Compound	Symmetry	System	Method	Result
rhombohedral InGaMgO4	R3m, rhombohedral	+3% biaxial strain in the (0001) plane, other dimensions held	DFT (PBEsol)	energy relative to the unstrained structure 21.69 meV/atom; average in-plane stress (tensile positive) 9.572 GPa
orthorhombic NaSi2N3	Cmc2_1, orthorhombic	+3.38% shear strain between [100] and [001]	PBE+D3(BJ)	energy relative to the unstrained structure 3.357 meV/atom; shear stress τ 3.002 GPa
trigonal ordered Cd0.5Zn0.5S	P3m1, trigonal	+2% uniaxial strain along [0001]	Stillinger-Weber (force field)	energy relative to the unstrained structure 2.769 meV/atom; applied uniaxial stress (σ > 0 for tension) 1.943 GPa
α-titanium nitride bromide	-	+1.5% biaxial strain in the (001) plane	PBE+D3(BJ)	energy relative to the unstrained structure 5.549 meV/atom; average in-plane stress (tensile positive) 3.290 GPa